First-principles data

- AgAuZnCl4 (I-4): PET-OMAD-S (machine-learned potential) (remark: doubtful: the cell and its end members may not have kept one structure) mixing energy relative to Ag2ZnCl4 and Au2ZnCl4 in the I-4 structure -0.443 meV/atom